First-principles data

| formula | symmetry | case | method | remark | result |
|---|---|---|---|---|---|
| Ca2NiWO6(010) | P21/c, monoclinic | thickness t = 11.0 Å | HSEsol | - | largest spin moment on one atom 1.743 μB |
| MgGa3(111) | Pm-3m, cubic | thickness t = 9.5 Å | WC | doubtful: the k-mesh, or the interpolation on it, may be too coarse | density of states within about 0.2 eV of the Fermi level 0.391 states/eV per atom |
| Pd3Au12In | P4/mmm, tetragonal | neutral native Au interstitial, 32-atom cell, μ_i = μ_i(pure element) | MS1 | doubtful: it includes the strain energy of another functional's geometry | formation energy 2.49 eV |
| Pd2NiAu | P4/mmm, tetragonal | - | PBEsol | - | longitudinal speed of sound in a polycrystal 4.475 km/s; transverse speed of sound in a polycrystal 2.063 km/s; elastic Debye temperature 285.8 K |
| PbCdSTe(11-20) | R3m, rhombohedral | thickness t = 8.4 Å | AM05 | - | calculated band gap 1.24 eV |
| Nb8Ir | I4/mmm | (110) surface, 20.5 Å film | HSE06 | - | density of states within about 0.2 eV of the Fermi level 0.707 states/eV per atom |
| Hf4AlC2Se | P-6m2, hexagonal | neutral Se-site vacancy, 32-atom cell, μ_i = μ_i(pure element) | PBEsol | - | formation energy 3.64 eV |
| Y4PSe2S | P2/m, monoclinic | substitutional Sb on the P site, sublattice concentration 1/4 | r²SCAN | - | density of states within about 0.4 eV of the Fermi level 0.377 states/eV per atom |
| Cs2Fe4SbP3 | Amm2, orthorhombic | - | PET-OMat-S (machine-learned potential) | - | volume 22.4 Å³ per atom |
| Rb2CdZn2O4(110) | C2/m, monoclinic | thickness t = 6.5 Å | GAM | doubtful: it includes the strain energy of another functional's geometry | surface energy 0.38 J/m² |
| Sc3Pt2Ag3(10-10) | P-62m, hexagonal | thickness t = 12.5 Å | HSEsol | - | calculated band gap 0.00 eV |
| Pb5Se2Te3 | C2/m, monoclinic | substitutional Na on the Pb site (next to 6 Se), sublattice concentration 1/15 | MACE-MPA-0 (machine-learned potential) | - | substitution energy -0.75 eV |
| Ca2Ag4Al5 | Fmmm, orthorhombic | substitutional Zn on the Al site (site 3 of 3), sublattice concentration 1/15 | r2SCAN+rVV10 | - | density of states within about 0.4 eV of the Fermi level 0.296 states/eV per atom |
| Cd4HgS2Se3(11-20) | R3m, rhombohedral | thickness t = 8.5 Å | HSE12 | - | calculated band gap 2.39 eV |
| CsKCd2Sb2(11-20) | P-3m1, trigonal | thickness t = 7.2 Å | HISS | - | calculated band gap 1.18 eV |
| Nb3Rh | Pm-3n | W substituting for Nb, 4.17% W | r2SCAN+SOC | - | density of states within about 0.4 eV of the Fermi level 0.841 states/eV per atom |